Computed values

crystal	system	functional	remark	result
an adlayer of NH2 on Si-terminated Mo3Si(110)	1.35 nm² cell	r2SCAN+rVV10//rev-vdW-DF2	not checked against measurements; the surface itself rearranges; at best metastable in rev-vdW-DF2	mean formation energy per adsorbate (15.5 per nm², against NH3(g) and H2(g)) -0.07 eV
bare TiN(100) slab	reaction Ru(C6H6)(chd) → Ru(chd)* + C6H6* (Ru(C6H6)(chd) = (benzene)(1,3-cyclohexadiene)ruthenium) at a full inhibitor layer of acetic acid (bound by AcOH → C2H3O2* + ½ H2; 5.6 per nm²), lateral cell area 1.78 nm², under 10 Pa of gas	transition-state theory on r2SCAN+rVV10	not checked against measurements; from a constrained structure, not a true saddle; with estimated vibrations	log10 of the prefactor of the reaction from the adsorbed state in s⁻¹ (250 °C) 13.0; log10 of the rate constant of the reaction from the adsorbed state in s⁻¹ (250 °C) -47.4